rhombohedral ordered La₂Hf₀.₅Zr₁.₅O₇ (R3̄m)
functional: revPBE
remark: doubtful: it includes the strain energy of another functional's geometry
energy of mixing from La2Zr2O7 and La2Hf2O7 in the Fd-3m structure: 0.149 meV/atom